* hexagonal GdAg2Zn3 [P6/mmm, hexagonal]: DFT (r2SCAN) real relative permittivity (n² − k²) at 633 nm -9.9, imaginary permittivity ε″ at 633 nm 11
* tetragonal La2PtZn3Ga4 [P-4m2, tetragonal]: DFT (r2SCAN) real relative permittivity (n² − k²) at 633 nm -5.6, imaginary permittivity ε″ at 633 nm 22